bare (-111) surface of monoclinic ZrO2, surface Zr atom (bonded to 6 O, and to C of the adsorbate; 1.4 Å below the adsorbate-free surface's top heavy atom) beside intact adsorbed Ru(EtCp)2, coverage 0.75 × 10¹⁴ cm⁻² by HSE06 ΔSCF on r2SCAN+rVV10 geometries (remark: its lab check passed, but had no case like this; its calibration, in a metal, may not carry over; less sure for a transition metal in a compound) -> core-level Zr 3d5/2 binding energy (from the vacuum level of the adsorbate-free surface, calibrated to one measured line) 186.82 eV